Computed values

crystal, space group, system, method, calculated band gap [eV]
NbP2, C2/m, +2.4% uniaxial strain along [010], HSE06 hybrid DFT, 0.00
Na1 O1 S1 Y1, R-3m, at the lattice parameters of YAgOS, HSE06 hybrid DFT, 4.13
Zn3Ga2Se6, R3, +1% uniaxial strain along [0001], DFT-LDA, 1.11
K2HgSe2, I4/mmm, -, sX-LDA, 1.96